DFT results

otherwise H-terminated Si(001)-(2×1) with rebonded SB steps, reaction PH3(g) → PH2* + H* (dissociative adsorption) at the two atoms of the upper terrace's last dimer (bare Si and bare Si), slab model with a 4.73 nm² lateral cell
functional: HSE06-D3(BJ)//r2SCAN+rVV10 with a CCSD(T) cluster correction
remark: r2SCAN+rVV10 missed its lab check on barriers
activation barrier (from the adsorbed state): 0.71 eV
transition-state energy (relative to the separated reactants): -0.08 eV
reverse barrier: 2.19 eV

amorphous SiO2 with 4.1 OH per nm², etch step (*O)2SiF(OH) + HF(g) + NH3(g) → (*O)SiF2(OH) + *OH + NH3(g) (HF breaking the Si-O back bond, with NH3 as the proton's relay), at a site where one Si atom starts bonded to F at 1.59, O at 1.59, O at 1.61, O at 1.63 Å, 1.45 nm² cell
functional: RPBE//r2SCAN+rVV10
remark: r2SCAN+rVV10 missed its lab check on barriers; one patch of a glass that a learned potential made; one site of one small amorphous model; the reference surface relaxed to a lower form; the surface is metastable, as it has a lower form
activation barrier (from the adsorbed state): 0.64 eV
transition-state energy (relative to the separated reactants): -0.09 eV
reverse barrier (from an intermediate): 0.02 eV